- Ti2MoN3 (space group #164): LDA (remark: doubtful: it includes the strain energy of another functional's geometry) formation enthalpy -1.60 eV per atom
- BiSeCl (space group #62), at 3 GPa: optB88-vdW (remark: doubtful: the cell's symmetry or starting geometry may have kept it from a lower structure) calculated band gap 1.66 eV
- ordered PbSe0.875Te0.125 (space group #12): r2SCAN shortest Te nearest-neighbour distance 3.195 Å, maximum distance from Te to its first-shell neighbors 3.200 Å
- RbCsCuBr4 (space group #119): PET-OMat-S (machine-learned potential) volume 41.4 A^3/atom
- ordered MoS1.25Se0.75 (space group #156), -1% (0001) biaxial strain: r2SCAN+D3(BJ) volume 18.5 A^3/atom
- TaNbN2 (space group C2/m): RPBE DOS within ~0.2 eV of EF 0.318 states/eV per atom
- ordered Tl2CTe0.5Se0.25S0.25 (space group #160), +1% (11-20) biaxial strain: PBE+D4 (remark: doubtful: it includes the strain energy of another functional's geometry) energy difference ΔE with respect to the unstrained lattice -1.516 meV/atom
- ordered GaSe0.75S0.25, two-dimensional crystal, +1% in-plane biaxial strain: HSEsol (remark: doubtful: the step to a band edge, which was taken from another method's bands, may not hold here) calculated band gap 2.81 eV